First-principles data

Task: estimate the MACE-MPA-0 (machine-learned potential) result for K2BaSnI6 (R3, #146) (+1.6% uniaxial strain along [11-20], other dimensions held) (remark: without LO-TO splitting).
Answer: highest zone-center phonon 97 cm⁻¹

Q: What does PET-OMAD-S (machine-learned potential) give for Ge9C (R3m, #160) (+1.6% uniaxial strain along [0001], other dimensions held) (remark: without LO-TO splitting)?
A: The highest zone-center phonon is 593 cm⁻¹.

Task: estimate the PET-OMat-S (machine-learned potential) result for Ba4Pd4Te3Se (Imm2, #44) (+1% biaxial strain in the (010) plane) (remark: without LO-TO splitting).
Answer: highest zone-center phonon 141 cm⁻¹

Q: What does N12 give for Cs2CaCdBi2 (P-4m2, #115) (remark: without LO-TO splitting)?
A: The highest zone-center phonon is 173 cm⁻¹.